Calculated properties

PBE0-D3(BJ)//ωB97X-D3(BJ) run on gas-phase dissociation HfCl2(NEtMe) → HfCl(NEtMe) + Cl (remark: not checked against measurements; the spin-orbit correction may lower a closed shell slightly too much) finished: bond dissociation energy at 0 K = 5.25 eV
r²SCAN-D4//ωB97X-D3(BJ) run on gas-phase dissociation CoCp(CO)(NH3) → Co(CO)(NH3) + Cp (remark: not checked against measurements; the double hybrid and the other functionals disagree; a ground state's spin is unsure) finished: bond dissociation energy at 0 K = 2.71 eV